First-principles data

PBEsol predicts that tetragonal intermetallic Ru2CoPt4Ag (P4/mmm) has a transverse sound velocity v_t of the polycrystalline aggregate of 2.544 km/s and a Debye temperature from elastic wave velocities of 349.4 K.
rVV10 predicts that monoclinic PbIn2Cl2Br2 (C2/m) has a transverse sound velocity v_t of the polycrystalline aggregate of 0.994 km/s and a Debye temperature from elastic wave velocities of 103.9 K.
PBEsol predicts that orthorhombic lithium neptunium sulfide Li3NpS4 (Fmmm) has a transverse sound velocity v_t of the polycrystalline aggregate of 2.488 km/s and a Debye temperature from elastic wave velocities of 315.3 K.
PET-OMAD-S (machine-learned potential) predicts that monoclinic lead cadmium tin selenide PbCd2SnSe4 (C2) has a transverse sound velocity v_t of the polycrystalline aggregate of 1.776 km/s and a Debye temperature from elastic wave velocities of 203.3 K.
SevenNet-l3i5 (machine-learned potential) gives monoclinic sodium indium bromide NaIn2Br3 (C2/c) (C2-type order, 56% pairs of dissimilar atoms) a transverse sound velocity v_t of the polycrystalline aggregate of 1.147 km/s and a Debye temperature from elastic wave velocities of 116.5 K.
PET-OMat-S (machine-learned potential) gives triclinic Cu2AgPTe4 (P1) a transverse sound velocity v_t of the polycrystalline aggregate of 1.376 km/s and a Debye temperature from elastic wave velocities of 153.2 K.
PBEsol gives orthorhombic Ga2PbSe2Te2 (Cccm) (remark: doubtful) a transverse sound velocity v_t of the polycrystalline aggregate of 1.433 km/s and a Debye temperature from elastic wave velocities of 156.6 K.
HSE06 gives rhombohedral cobalt aluminum silicide Co3Al3Si (R-3m) a transverse sound velocity v_t of the polycrystalline aggregate of 4.235 km/s and a Debye temperature from elastic wave velocities of 606.4 K.